Calculated properties

LDA gives an I-for-Te substitution (next to 4 Cd) in Cd₃MgTe₄ (space group Pmm2, No. 25) (25% I doping) a computed largest energy gap near the Fermi level of 0.677 eV and a computed occupied-unoccupied gap of 0.000 eV.

r2SCAN+rVV10 gives an atomically thin sheet of CaF₁₂Sb₂ (space group P1̄, No. 2) (layer number N = 1) an electron affinity of 5.07 eV.

rSCAN gives Cs2CdGeS2O2 (space group C2) (remark: doubtful: it includes the strain energy of another functional's geometry) a ΔH_mix relative to Cs₂CdGeO₄ (I4̄) and Cs₂CdGeS₄ (I4̄) of 49.05 meV per atom.

PBEsol gives an Ag-for-Ir substitution (8-fold site) in CuHf₄Ir₃ (space group I4/mmm, No. 139) (on 1 of 12 sublattice sites) a substitution energy of 2.09 eV.

mBEEF gives a (100) thin film of B₂CoMo₂ (~11 Å thick) a computed VBM–CBM gap of 0.00 eV.

LDA predicts that AlIn₂P₃(110) (space group Cmc2₁, No. 36) (film thickness 4.0 Å) (remark: doubtful: it includes the strain energy of another functional's geometry) has a surface energy σ of 0.67 J/m^2.

HSE06 predicts that Cu₂HgO₄ (space group I4₁/a, No. 88) has a computed largest energy gap near the Fermi level of 1.712 eV and a computed occupied-unoccupied gap of 1.712 eV.

r2SCAN gives CaPZn (space group C2/m, No. 12) a shortest interatomic distance of 2.474 Å.